Computed values

We ran r²SCAN+U+rVV10 on V3OF11 (P2_1) and found that its heat of formation is -2.9 eV/atom. When Cs3Ta(O2)4 (cesium tetraperoxotantalate(V)) (I-42m) is calculated with r²SCAN shifted to the HSE06 gap, the ordinary refractive index at 589 nm is 1.68 and the nc(589 nm) is 1.76. We ran r²SCAN on K2MgCr2O8·2H2O (P-1) and found that its heat of formation is -1.9 eV/atom. When YCrO3 (Pnma) is calculated with r²SCAN+U shifted to the HSE06 gap, the direct absorption edge (α = 1 μm⁻¹) is 4.67 eV, the calculated offset of the absorption onset above the band gap is 0.24 eV, the direct absorption edge (α = 10 μm⁻¹) is 5.25 eV, the direct optical absorption coefficient α at λ = 589 nm is 0.00 per μm and the ideal solar cell efficiency η (thickness L = 0.5 μm, direct absorption) is 0.0 %.